Simulation summary

## Y6Cu2AlIn3 intermetallic (space group I4mm, no. 107)
DFT-r2SCAN results
atomic volume: 24 Å^3/atom

## Mg2Pd intermetallic (space group P-3m1, no. 164)
DFT-r2SCAN results
atomic volume: 17 Å^3/atom

## SrAl2S4 (strontium thioaluminate) (space group I422, no. 97)
PBEsol+SOC results
atomic volume: 23 Å^3/atom

## Nb5Mo intermetallic (space group Cmmm, no. 65)
DFT (LDA) results
atomic volume: 17 Å^3/atom